| crystal | space group | system | functional | near-Fermi-level density of states (DOS, window half-width ≈ 0.4 eV) [states/eV per atom] |
|---|---|---|---|---|
| Al₂Ag₂Sr | Cmme | - | PBEsol | 0.501 |
| SnCuPd₂ | P4/mmm | neutral Cu vacancy (V_Cu), periodic cell with 32 atoms | r²SCAN+D3(BJ) | 0.442 |
| Ta₆C₅ | C2/m | - | HSE06 | 0.264 |
| In₃Zn₃Sc₂ | Pmmm | Nb substituting for Sc (Nb_Sc), site fraction 1/8 | vdW-DF3-opt1 | 0.435 |